Calculated properties

r²SCAN-D4//ωB97X-D3(BJ) gives the gas-phase reaction of Ta(N(CH<sub>3</sub>)<sub>2</sub>)5 with SiH<sub>2</sub>Cl<sub>2</sub> to form Ta(N(CH<sub>3</sub>)<sub>2</sub>)4(SiHCl<sub>2</sub>) and HN(CH<sub>3</sub>)<sub>2</sub> (remark: not checked against measurements) a H(TS) − ΣH(isolated starting reactants) at 298 K for step 2 of 2 on the singlet path of 89.1 kJ mol⁻¹.
CCSD(T)//ωB97X-D3(BJ) gives the gas-phase protolysis SiH(CH3)2(OCH3) + CH3OH → SiH(CH3)(OCH3)2 + CH4 (remark: the same calculation in ωB97M-V missed its lab check on activation energies) an enthalpy of the singlet transition state relative to the separated reactants at 298 K of 156.2 kJ mol⁻¹.
r²SCAN+rVV10 predicts that the reaction La-O + CH3OH → La-OCH3 + H-O of one molecule with one La-O bond in LaAlO<sub>3</sub> in non-crystalline form (one representative 2.68 Å La–O bond, attacked La bonded to 6 O, leaving O bonded to 1 Al and 3 La at 92°, 100° and 141° to the bond, before the molecule arrives) (remark: a learned potential made the glass) has a net charge on the attacked La by Bader partitioning of 2.19 e and a net Bader charge on the departing O of -1.51 e.
LC-ωPBE-D3(BJ)/SMD//B3LYP-D4 gives silicon–silicon bond cleavage of SiH<sub>3</sub>–SiH<sub>3</sub> by F⁻ in water, modelling silicon (microsolvated by 4 extra waters, 1 mol/L etchant, associative route) (remark: this method missed its lab check; the change with temperature is unreliable; rough, as its top isn't a saddle) a log10 of the reaction rate per bond in 1/s from the Eyring equation at 80 °C with 1 M etchant of -3.8.
GGA-PBEsol predicts that Pt diffusion in bulk fcc Rh (remark: the same calculation in r2SCAN missed its lab check) has an energy of substitutional Pt above the most favourable Pt configuration there of 0.00 eV and an E(Pt_Rh + V_Rh pair) − E(most stable Pt state there) of 1.93 eV.
r²SCAN+rVV10 predicts that the tetragonal polymorph of Hf<sub>0.5</sub>Zr<sub>0.5</sub>O<sub>2</sub> (P42/nmc) with 6.25% of its cation sites taken by Mg and 12.5% by Nb (fully relaxed Hf<sub>13</sub>Zr<sub>13</sub>Nb<sub>4</sub>Mg<sub>2</sub>O<sub>64</sub> supercell, one special quasi-random structure) (remark: the tetragonal cell is distorted, and is tetragonal only on average) has an average AIM (Bader) charge of Nb of 2.87 e, an average AIM (Bader) charge of Hf of 2.73 e, an average AIM (Bader) charge of Zr of 2.69 e, an average AIM (Bader) charge of Mg of 1.77 e and an average AIM (Bader) charge of O of -1.34 e.
HSE predicts that the As–vacancy complex (AsSi–VSi) in 4H-CSi (hexagonal and quasi-cubic Si sites, net spin 1 μB at charge -2 and 0 μB at charge -3, metastable configuration at charge -2) (remark: such energies were too low in their lab check) has a vertical photoionization energy for electron emission from charge state -3 of 0.79 eV, a vertical photoluminescence energy for hole capture at charge -3 of 2.35 eV and a Franck-Condon photoionization energy for hole release from charge -2 of 3.12 eV.
dielectric-dependent r²SCAN hybrid on r²SCAN geometries predicts that substitutional Al on the Si site at the 90° Shockley partial dislocation in Si in Fd-3m, no. 227 (Burgers vector 1/6⟨112⟩, line along ⟨110⟩, glide plane (111), core structure: glide set, with the single-period reconstruction, one defect per 15.4 Å of line) (remark: the same calculation in r2SCAN missed its lab check) has a binding energy to the dislocation in charge state -1 (positive = attractive) of 0.48 eV.